DFT results

Crystal; Symmetry; System; Functional; Remark; Result
4H-CSi; -; (C_Si + F_i) complex, at the h site of Si, total magnetic moment 0 μ_B for q = +1 and 1 μ_B for q = 0; DD-r2SCAN; one charge is never the lowest (negative U); "mass-weighted displacement ΔQ between charge states +1 and 0 1.16 amu^½ Å; largest atom displacement on changing charge state, +1/0 0.18 Å"
alpha-quartz O2Si; -; (Vac_Si + H_i) complex, spin-polarized, total moment 0 μB at charge state -1 and 1 μB at charge state -2; HISS; one charge is never the lowest (negative U); "mass-weighted displacement ΔQ between charge states -1 and -2 7.17 amu^½ Å; largest atom displacement on changing charge state, -1/-2 1.11 Å"
monoclinic O2Zr; No. 14; As_O defect, O site with Zr coordination number 3 and average bond distance 2.09 Å, supercell moment 0 μB for charge +1, 1 μB for charge 0, metastable atomic arrangement for charge +1; HISS; "it has rearranged away from the named sites; one charge is never the lowest (negative U)"; "mass-weighted displacement ΔQ between charge states +1 and 0 4.86 amu^½ Å; largest atom displacement on changing charge state, +1/0 0.46 Å"
monoclinic HfO2; No. 14; (F_O + Ti_Hf) complex, O site with Hf coordination number 3 and average bond distance 2.08 Å, supercell moment 0 μB for charge +1, 1 μB for charge 0, metastable atomic arrangement for charge 0; DD-r2SCAN; -; "mass-weighted displacement ΔQ between charge states +1 and 0 1.81 amu^½ Å; largest atom displacement on changing charge state, +1/0 0.14 Å"
cubic diamond (C); -; (O_C + Vac_C) complex, spin-polarized, total moment 2 μB at charge state 0 and 3 μB at charge state -1; hybrid DFT (HSE06); the spin is unsure; "mass-weighted displacement ΔQ between charge states 0 and -1 1.61 amu^½ Å; largest atom displacement on changing charge state, 0/-1 0.30 Å"
wurtzite GaN; -; (P_N + F_i) complex, net spin moment: 0 μB for charge +3, 1 μB for charge +2, metastable defect configuration for charge +3; HISS; "it has rearranged away from the named sites; one charge is never the lowest (negative U)"; "mass-weighted displacement ΔQ between charge states +3 and +2 2.00 amu^½ Å; largest atom displacement on changing charge state, +3/+2 0.13 Å"
α-Al2O3; No. 167; As_O defect, spin-polarized, total moment 1 μB at charge state 0 and 0 μB at charge state -1; HISS; -; "mass-weighted displacement ΔQ between charge states 0 and -1 1.33 amu^½ Å; largest atom displacement on changing charge state, 0/-1 0.12 Å"
beta-N4Si3; No. 176; (B_Si + C_Si) complex, net spin moment: 1 μB for charge 0, 0 μB for charge -1, metastable defect configuration for charge 0; DFT (r2SCAN); the pair isn't bound at some charges; "mass-weighted displacement ΔQ between charge states 0 and -1 0.88 amu^½ Å; largest atom displacement on changing charge state, 0/-1 0.08 Å"
wurtzite AlN; P63mc; Sb on N's site, net spin 0 μB at charge +6 and 1 μB at charge +5; hybrid DFT (HSE06); "one charge is never the lowest (negative U); an unsure charge correction"; "mass-weighted displacement ΔQ between charge states +6 and +5 2.87 amu^½ Å; largest atom displacement on changing charge state, +6/+5 0.22 Å"
diamond cubic Si; -; (S_Si + Te_Si) complex, spin-polarized, total moment 0 μB at charge state +2 and 1 μB at charge state +1; DD-r2SCAN; -; "mass-weighted displacement ΔQ between charge states +2 and +1 0.54 amu^½ Å; largest atom displacement on changing charge state, +2/+1 0.03 Å"
HfZrO4; Pc; F on O's site next to interstitial H, on the O site with 1 Hf + 2 Zr neighbours at a mean 2.11 Å, net spin 1 μB at charge +1 and 0 μB at charge 0, in a metastable form at charge 0; DFT (r2SCAN); one charge is never the lowest (negative U); "mass-weighted displacement ΔQ between charge states +1 and 0 4.85 amu^½ Å; largest atom displacement on changing charge state, +1/0 0.52 Å"
rutile GeO2; -; Co_Ge defect, spin-polarized, total moment 1 μB at charge state 0 and 0 μB at charge state -1; HISS; -; "mass-weighted displacement ΔQ between charge states 0 and -1 0.90 amu^½ Å; largest atom displacement on changing charge state, 0/-1 0.06 Å"